[r2SCAN molecular dynamics] HfO₂ (hafnium oxide), O knock-on, monoclinic P2_1/c baddeleyite structure with a < b < c and β = 99°, CN = 3 (Hf), 192-atom cell, 0 K, knock-on direction [1 -0.98 0.34], 17° off aiming at a bonded neighbour, line of flight 0.6 Å from the Hf atom 2.0 Å in front (remark: this method missed its lab check in oxides; the pseudopotentials are a few % off in the closest collision; from the kinematics of one head-on collision with a free atom): minimum hydrogen ion kinetic energy to reach the recoil threshold for any stable defect = 184 eV, minimum helium ion kinetic energy to reach the recoil threshold for any stable defect = 64.0 eV, minimum boron ion kinetic energy to reach the recoil threshold for any stable defect = 42.6 eV, minimum fluorine ion kinetic energy to reach the recoil threshold for any stable defect = 41.3 eV, minimum argon ion kinetic energy to reach the recoil threshold for any stable defect = 50.2 eV, minimum arsenic ion kinetic energy to reach the recoil threshold for any stable defect = 70.7 eV
[r2SCAN meta-GGA] A-lanthanum oxide, carbon substitutional on oxygen, M_tot = 0 μ_B at q = +6, M_tot = 1 μ_B at q = +5, metastable state at q = +6 (remark: one charge is never the lowest (negative U); an unsure charge correction; such values missed their lab check): 0 K emission peak width (FWHM) for capture of a CBM electron by the +6 charge state = 0.41 eV